| Compound | Symmetry | Theory | Result |
|---|---|---|---|
| RbSr2I4Br | I4/mcm | r²SCAN+rVV10 | cell volume per atom 38 Å³/atom |
| CaBe(CO3)2 | C2 | HSE06 | cell volume per atom 14 Å³/atom |
| MnNi3N | Pm-3m | PBE | formation enthalpy 0.0 eV atom⁻¹ |
| Cr3Co4N2 | P6_3/mmc | PBE | formation enthalpy -0.2 eV atom⁻¹ |